Crystal	Theory	Remark	Result
lone Fe adatom on stepped Ru(0001) at the B step (triangular microfacet)	transition-state theory on RPBE with PBEsol's prefactor	the same calculation in r2SCAN+rVV10 missed its lab check on barriers	per-path rate constant for hopping along the foot of the step at 25 °C 12000 s⁻¹; per-path rate constant for hopping along the foot of the step at 100 °C 570000 s⁻¹; per-path rate constant for hopping along the foot of the step at 250 °C 4.6e+07 s⁻¹; per-path rate constant for hopping along the foot of the step at 400 °C 5.2e+08 s⁻¹
one Rh adatom at the A step of Pt(111), the step with a square microfacet	transition-state theory on r2SCAN+rVV10 with PBEsol's prefactor	this method missed its lab check on barriers; functionals disagree on its spin; the slab's magnetism may be an artefact	per-path rate constant for hopping along the foot of the step at 25 °C 0.31 s⁻¹; per-path rate constant for hopping along the foot of the step at 100 °C 140 s⁻¹; per-path rate constant for hopping along the foot of the step at 250 °C 150000 s⁻¹; per-path rate constant for hopping along the foot of the step at 400 °C 7.2e+06 s⁻¹
a single Mn adatom at an A step (with a square microfacet) of Au(111)	transition-state theory on r2SCAN+rVV10	this method missed its lab check on barriers	per-path rate constant for hopping along the foot of the step at 25 °C 13000 s⁻¹; per-path rate constant for hopping along the foot of the step at 100 °C 680000 s⁻¹; per-path rate constant for hopping along the foot of the step at 250 °C 6e+07 s⁻¹; per-path rate constant for hopping along the foot of the step at 400 °C 7.3e+08 s⁻¹
a single W adatom at a B step (with a triangular microfacet) of Cu(111)	transition-state theory on PBEsol with r2SCAN+rVV10's prefactor	the same calculation in r2SCAN+rVV10 missed its lab check on barriers; the adatom is metastable, as it's lower once it enters or rearranges the surface; functionals disagree on its spin	per-path rate constant for hopping along the foot of the step at 25 °C 1.7e+06 s⁻¹; per-path rate constant for hopping along the foot of the step at 100 °C 2.7e+07 s⁻¹; per-path rate constant for hopping along the foot of the step at 250 °C 6.2e+08 s⁻¹; per-path rate constant for hopping along the foot of the step at 400 °C 3.5e+09 s⁻¹
lone In adatom on stepped Ag(111) at the B step (triangular microfacet)	transition-state theory on PBEsol with r2SCAN+rVV10's prefactor	the same calculation in r2SCAN+rVV10 missed its lab check on barriers	per-path rate constant for hopping along the foot of the step at 25 °C 3.7e+07 s⁻¹; per-path rate constant for hopping along the foot of the step at 100 °C 3.2e+08 s⁻¹; per-path rate constant for hopping along the foot of the step at 250 °C 3.6e+09 s⁻¹; per-path rate constant for hopping along the foot of the step at 400 °C 1.4e+10 s⁻¹
one Mg adatom at the A step of Pd(111), the step with a square microfacet	transition-state theory on r2SCAN+rVV10 with PBEsol's prefactor	this method missed its lab check on barriers; the slab's magnetism may be an artefact	per-path rate constant for hopping along the foot of the step at 25 °C 3.3e+07 s⁻¹; per-path rate constant for hopping along the foot of the step at 100 °C 3.6e+08 s⁻¹; per-path rate constant for hopping along the foot of the step at 250 °C 5.6e+09 s⁻¹; per-path rate constant for hopping along the foot of the step at 400 °C 2.6e+10 s⁻¹
lone Pd adatom on stepped Hf(0001) at the B step (triangular microfacet)	transition-state theory on r2SCAN+rVV10 with PBEsol's prefactor	this method missed its lab check on barriers; the slab's magnetism may be an artefact	per-path rate constant for hopping along the foot of the step at 25 °C 2.3e+09 s⁻¹; per-path rate constant for hopping along the foot of the step at 100 °C 8e+09 s⁻¹; per-path rate constant for hopping along the foot of the step at 250 °C 3.3e+10 s⁻¹
one Au adatom at the A step of Re(0001), the step with a square microfacet	transition-state theory on PBEsol with r2SCAN+rVV10's prefactor	the same calculation in r2SCAN+rVV10 missed its lab check on barriers	per-path rate constant for hopping along the foot of the step at 25 °C 660 s⁻¹; per-path rate constant for hopping along the foot of the step at 100 °C 57000 s⁻¹; per-path rate constant for hopping along the foot of the step at 250 °C 9.4e+06 s⁻¹; per-path rate constant for hopping along the foot of the step at 400 °C 1.6e+08 s⁻¹
single Zn atom adsorbed at a close-packed step of Mo(110)	transition-state theory on PBEsol with r2SCAN+rVV10's prefactor	the same calculation in r2SCAN+rVV10 missed its lab check on barriers	per-path rate constant for hopping along the foot of the step at 25 °C 3.5e+06 s⁻¹; per-path rate constant for hopping along the foot of the step at 100 °C 5.3e+07 s⁻¹; per-path rate constant for hopping along the foot of the step at 250 °C 1.2e+09 s⁻¹; per-path rate constant for hopping along the foot of the step at 400 °C 6.5e+09 s⁻¹
one Zr adatom at the A step of Ti(0001), the step with a square microfacet	transition-state theory on r2SCAN+rVV10 with PBEsol's prefactor	this method missed its lab check on barriers	per-path rate constant for hopping along the foot of the step at 25 °C 4400 s⁻¹; per-path rate constant for hopping along the foot of the step at 100 °C 250000 s⁻¹; per-path rate constant for hopping along the foot of the step at 250 °C 2.5e+07 s⁻¹; per-path rate constant for hopping along the foot of the step at 400 °C 3.2e+08 s⁻¹
one Ni adatom at the A step of Ir(111), the step with a square microfacet	transition-state theory on PBEsol with r2SCAN+rVV10's prefactor	the same calculation in r2SCAN+rVV10 missed its lab check on barriers; functionals disagree on its spin	per-path rate constant for hopping along the foot of the step at 25 °C 0.012 s⁻¹; per-path rate constant for hopping along the foot of the step at 100 °C 11 s⁻¹; per-path rate constant for hopping along the foot of the step at 250 °C 27000 s⁻¹; per-path rate constant for hopping along the foot of the step at 400 °C 2e+06 s⁻¹
a single Au adatom at a close-packed step of V(110)	transition-state theory on r2SCAN+rVV10 with PBEsol's prefactor	this method missed its lab check on barriers	per-path rate constant for hopping along the foot of the step at 25 °C 1.7e+07 s⁻¹; per-path rate constant for hopping along the foot of the step at 100 °C 1.6e+08 s⁻¹; per-path rate constant for hopping along the foot of the step at 250 °C 2.2e+09 s⁻¹; per-path rate constant for hopping along the foot of the step at 400 °C 9.3e+09 s⁻¹
one Pd adatom at the A step of Os(0001), the step with a square microfacet	transition-state theory on r2SCAN+rVV10	this method missed its lab check on barriers	per-path rate constant for hopping along the foot of the step at 25 °C 3.9 s⁻¹; per-path rate constant for hopping along the foot of the step at 100 °C 1100 s⁻¹; per-path rate constant for hopping along the foot of the step at 250 °C 650000 s⁻¹; per-path rate constant for hopping along the foot of the step at 400 °C 2.2e+07 s⁻¹